Formula, Symmetry, Functional, Remark, Result
(42-1) monoclinic Sr3Zr4VAs8O32 surface, No. 5, r²SCAN, -, surface formation energy 0.65 J/m²
orthorhombic AlPdSm, No. 62, r²SCAN, -, V/N 20.5 A^3/atom
Li3YNi8, R3m, r²SCAN, the magnetic order is undecided, largest atomic magnetic moment 0.34 Bohr magnetons; spontaneous magnetization 0.00 T; abs((N_↑ − N_↓)/(N_↑ + N_↓)) at EF 0.00 %; energetic preference for ferromagnetism over the lowest-lying alternative ordering -2 meV per magnetic atom
(110) tetragonal Mg2GdCa surface, No. 123, r2SCAN+rVV10, -, workfunction 3.37 eV
ZrAl8C7, R-3m, r²SCAN, -, net spin moment 0.00 μB/atom
tetragonal BiZrCa, No. 129, r2SCAN+rVV10, -, formation energy from the elements -0.73 eV atom⁻¹
Mn10Ge3Si3, P-62m, r²SCAN, -, net spin moment 1.82 μB/atom
orthorhombic NiZr3B3, No. 63, r²SCAN, -, net spin moment 0.00 μB/atom